Crystal; Space group; System; Functional; Remark; Substitution energy [eV]
Pt2 S3 Se5 V2; Cm, No. 8; Te replacing S (Te_S) (site 2 of 3), 1-in-6 replacement; r2SCAN+rVV10; doubtful: it includes the strain energy of another functional's geometry; 0.8
Pt1 S3 Se1 Zr1; P3m1, No. 156; Cl replacing S (Cl_S) (site 3 of 3), 1-in-12 replacement; r2SCAN+D3(BJ); -; -0.2
Al3 Cu4 Zn1; Pmma, No. 51; In replacing Al (In_Al) (site 1 of 3), 1-in-12 replacement; hybrid DFT (HSE06); doubtful; 0.8
In3 Sc12 Zn1; P4/mmm, No. 123; Pb replacing In (Pb_In) (site 2 of 2), 1-in-6 replacement; hybrid DFT (HSE06); doubtful: it includes the strain energy of another functional's geometry; 0.1
F6 Ni1 Rh1; R-3, No. 148; Cu replacing Ni (Cu_Ni), 1-in-4 replacement; r2SCAN+rVV10; -; 1.3
Al1 Ga1 S2 Se1; Cm, No. 8; Si replacing Al (Si_Al), 1-in-6 replacement; SG4; doubtful: it includes the strain energy of another functional's geometry; 2.4
ordered Hf0.5Zr0.5Ga3; P4/mmm, No. 123; Al replacing Ga (Al_Ga) (next to 8 Ga and 4 Hf), 1-in-24 replacement; hybrid DFT (HSE06); -; 0.0
Ti3TaC2; P63/mmc; N substituting for C, 1 in 16; DFT (r2SCAN); -; -2.2
ordered Hg0.75Zn0.25Se; I-42m, No. 121; Tl replacing Hg (Tl_Hg) (site 2 of 2), 1-in-12 replacement; GAM; -; 0.0
Sc1 Se1; P-6m2, No. 187; Br replacing Se (Br_Se), 1-in-18 replacement; hybrid DFT (HSE06); -; 1.1
Co3 Si1; P63/mmc, No. 194; Ga replacing Si (Ga_Si), 1-in-6 replacement; DFT-PBEsol; doubtful: the cells may be in different spin or electronic states, so their differences needn't come from the stated change; 1.5
Ga2 La5 Ru3; I213, No. 199; Al replacing Ga (Al_Ga), 1-in-8 replacement; N12; doubtful: it includes the strain energy of another functional's geometry; 0.2
Ti5Ge3; P-31m; In substituting for Ge, 1 in 18; DFT (r2SCAN); -; 1.9
Ge7 Sn5; P3m1, No. 156; Bi replacing Ge (Bi_Ge) (site 1 of 7), 1-in-21 replacement; DFT (r2SCAN); -; 0.5
Au1 Pd2 Zn1; P4/mmm, No. 123; Cu replacing Au (Cu_Au), 1-in-8 replacement; PET-OMat-S (machine-learned potential); -; 0.2
CrMnAs; P4/nmm; V substituting for Mn, 1 in 8; MACE-MPA-0 (machine-learned potential); -; -0.3